compound; space group; case; theory; remark; directionally averaged hole effective mass (harmonic mean) [m_0]
ordered InGa₀.₅Al₀.₅O₃; P6̄m2, no. 187; +2% biaxial strain in the (11-20) plane, other dimensions held; DFT-LDA; doubtful; 1.862
ordered PbZr₀.₅Ti₀.₅O₃; Fm3̄m, no. 225; -; mBJ; -; 0.565